Computed values

Compound, Symmetry, Functional, Bulk modulus [GPa]
Cd2Be2SeTe3, #156, PET-OMat-S (machine-learned potential), 44
Ta6Ag3Au, #38, DFT-PBEsol, 190
BaCu2AlS4, #121, DFT-PBEsol, 67
Cd8Al, #139, DFT-PBEsol, 61
CaHe2SnF6, #225, DFT-PBEsol, 59
ZrRhSi, #62, PET-OMAD-S (machine-learned potential), 169
CdHg2ZnS4, #160, DFT-PBEsol, 63
In5PAs2Sb2, C2/m, DFT-PBEsol, 64
BaOCl, #12, rVV10, 37
HfZrSnTe6, P312, rVV10, 31
BaSr4N2Se2, #12, DFT-HSE06, 45
AuCuInGaTe2Se2, #1, PET-OMat-S (machine-learned potential), 48